First-principles data

| Formula | Case | Method | Remark | Result |
|---|---|---|---|---|
| TaF5 adsorbate on the clean (111) surface of iridium | associative (non-dissociative) adsorption at 0.98 nm⁻² | r2SCAN+rVV10 | - | deformation energy of the substrate 0.09 eV; molecular deformation energy on adsorption 1.78 eV; E_int between the deformed adsorbate and surface -2.83 eV; nonlocal dispersion component of E_ads -0.52 eV; adsorption ΔZPE 0.00 eV; highest harmonic vibrational frequency of the adsorbate 689 cm-1 |
| hexafluoroacetylacetone (enol) adsorbed on amorphous SiO2 with 4.1 Si-CH3 per nm² | associative (non-dissociative) adsorption at 0.69 nm⁻² | r2SCAN+rVV10 | one small patch, and a learned potential made the glass; at best metastable, as a reacted form is lower in r2SCAN+rVV10 | deformation energy of the substrate 0.07 eV; molecular deformation energy on adsorption 0.07 eV; E_int between the deformed adsorbate and surface -0.86 eV; nonlocal dispersion component of E_ads -0.67 eV |